| formula | case | theory | remark | result |
|---|---|---|---|---|
| a-InGaO (In:Ga = 3:1) | Ga atom (bonded to 4 O at 1.78 to 1.93 Å), quenched, defect-free, sample ID 6 | r2SCAN with semicore states | such values missed their lab check; a learned potential made the glass; the sign means little, as η is near 1 | C_Q(⁷¹Ga) 22.4 MHz |
| amorphous InGaZnO_x (In/Ga/Zn molar ratio 1/4/1) | Ga atom (bonded to 5 O; 3.83 Å from the defect) at an O vacancy (charge +2; the missing O was bonded to 1 In, 2 Ga and 1 Zn; nearest metals Ga at 1.9 Å, Zn at 2.2 Å, In at 2.3 Å, Ga at 2.4 Å and Ga at 3.5 Å) | r²SCAN | such values missed their lab check; a learned potential made the glass; includes a lasting rearrangement of the glass | C_Q(⁷¹Ga) 20.1 MHz; EFG asymmetry parameter η 0.72 |
| amorphous Ga-Zn oxide (Ga:Zn = 1:1) | Ga atom (bonded to 4 O at 1.80 to 1.94 Å), defect-free, quenched sample 6 | LAK on r2SCAN geometries | such values missed their lab check; a learned potential made the glass | C_Q(⁷¹Ga) 27.0 MHz |
| a-GaZnO (Ga:Zn = 2:1) | Ga atom (bonded to 4 O; 2.43 Å from the defect) at interstitial H (charge -1; as a hydroxyl; nearest metals Ga at 2.4 Å, Zn at 2.5 Å, Zn at 2.6 Å, Zn at 2.6 Å and Ga at 2.7 Å) | LAK on r2SCAN geometries | such values missed their lab check; a learned potential made the glass; metals trap two of the electrons; includes a lasting rearrangement of the glass | C_Q(⁷¹Ga) 12.2 MHz |